First-principles data

| crystal | space group | theory | chromium site moment [Bohr magnetons] | nickel site moment [Bohr magnetons] |
|---|---|---|---|---|
| Cr2NiIr9 | P4/mmm | r2SCAN meta-GGA | 2.28 | -0.64 |